{"formula": "hexagonal KMo3S3", "sg": "P6_3/m", "case": "tungsten incorporated on the molybdenum sublattice (W_{Mo}), 16.7% W substitution", "xc": "LDA", "length of lattice vector a [Å]": 8.528, "c [Å]": 4.370, "mean dopant-site bond length (CN = 10) [Å]": 2.594, "change in average atomic volume [%]": 0.223}
{"formula": "L-SbOF", "case": "sulfur incorporated on the fluorine sublattice (S_{F}), 1 out of 8", "xc": "PBE+D3(BJ)", "length of lattice vector a [Å]": 8.857, "unit cell dimension b [Å]": 4.113, "c [Å]": 5.609, "⟨dNN⟩ at the dopant site [Å]": 2.470, "change in average atomic volume [%]": 3.605}
{"formula": "NiAs-type NiSb", "case": "tin incorporated on the antimony sublattice (Sn_{Sb}), 1 out of 16", "xc": "r2SCAN", "length of lattice vector a [Å]": 3.929, "c [Å]": 5.113, "mean dopant-site bond length (CN = 6) [Å]": 2.629, "change in average atomic volume [%]": -0.192}
{"formula": "Cd2AlNbS6", "sg": "R3", "xc": "PBE", "length of lattice vector a [Å]": 6.395, "c [Å]": 18.40}